First-principles data

## H-Si(110) surface with each top Si atom singly terminated, etch step H2O2(g) → H2O (near the surface, with no covalent bond to it) + O (on the site's own Si and its neighbour Si), with the surface's Si-Si (the named bond) parted (the first reaction of H2O2 near the Si-Si chain bond of (*Si)(*SiH)Si(OH)2; once the site has reacted with 1 H2O), cell area 1.25 nm²
rev-vdW-DF2//r2SCAN+rVV10 results
remark: r2SCAN+rVV10 missed its lab check on barriers; another bond may react more easily
activation energy from the adsorbed state: 0.60 eV
energy of the transition state with respect to the infinitely separated reactants: 0.02 eV
reverse barrier height: 5.19 eV